Computed values

DFT-r2SCAN predicts that a Si_Hf-W_Hf pair in monoclinic hafnium(IV) oxide in P21/c, no. 14 (ground-state configuration in each charge state) (remark: not checked against measurements) has a relaxation volume (charge state +2, electron reservoir at the VBM) of -7.0 Å³, a relaxation volume in charge state +2 with the Fermi level at the conduction band minimum of -5.3 Å³, a linear strain dependence of the formation energy under in-plane biaxial tension on (001), defect charge +2, Fermi level pinned at the valence band edge of 191 meV/% and a ∂E_form/∂ε for [100] uniaxial loading with free lateral relaxation, tensile strain positive, charge +2, Fermi energy at the VBM of 79 meV/%.